- Ge2Rh6SnTi3 (Immm): r2SCAN+SOC (remark: doubtful: it includes the strain energy of another functional's geometry) E_f -0.8 eV/atom
- Ag6InSn (P-6m2): PET-OMAD-S (machine-learned potential) minimum optical phonon frequency ω_min at the Γ point (imaginary modes negative) 54.75 cm⁻¹
- CGd2N2O2 (P-3m1): vdW-DF2 net magnetization 2.0 μ_B/atom
- MgGeIn2O5 (P3m1): LDA mean atomic volume 12 Å³ per atom